Cu3Pd surface alloy on Cu(100), confined to the top layer by r2SCAN+rVV10 (remark: the added element's arrangement is assumed) => d-band center ε$_d$ (top-layer Cu, vs. E$_F$) -2.41 eV, d-band center ε$_d$ (top-layer Pd, vs. E$_F$) -2.31 eV